Calculated properties

According to LAK on r2SCAN geometries, an O atom (bonded to 2 In and 1 Ga at 1.90 to 2.17 Å) in non-crystalline InGaZnO4 (non-defective cell, melt-quench realization 1) (remark: such values missed their lab check; a learned potential made the glass) has an oxygen-17 quadrupolar coupling C_Q of 4.94 MHz.